- B solute at the fcc Cu Σ3 (111)[1-10] STGB (coherent twin), interstitial solute, areal density 6.02 nm⁻²: DFT (r2SCAN) (remark: the solute's site lies off the boundary plane) shortest B-Cu distance 1.96 Å, Bader charge of the B solute -0.28 e, expansion normal to the boundary, relative to the clean one 0.42 Å
- interstitial O in amorphous In-Ga oxide (In:Ga = 1:1), at a site where it rests at charge 0 as a peroxide ion, with O bonded to Ga at 1.93 Å, and O bonded to Ga at 1.87 Å, Ga at 1.91 Å: HISS (remark: a learned potential made the glass; not checked against measurements, and a related check on crystals missed; a single hole may be bound too weakly; one site in one model) transition level below conduction band (0/-1) 1.07 eV, transition level below conduction band (-1/-2) 1.61 eV, transition level above valence band (0/-1) 2.54 eV, transition level above valence band (-1/-2) 2.00 eV